compound & space group & case & functional & substitution energy [eV] \\
\hline
NbTaHfC$_3$ & I4mm & $\mathrm{W_{Nb}}$ center, 1 of 5 replaced & DFT-PBE & 1.6 \\